Within r2SCAN + SOC, Rb3PaSe4 (Cmmm) is found to have a valence spin splitting of 0.00 meV, a valence spin splitting coefficient α of 0.00 eV Å, a conduction spin splitting of 0.00 meV and a conduction spin splitting coefficient α of 0.00 eV Å.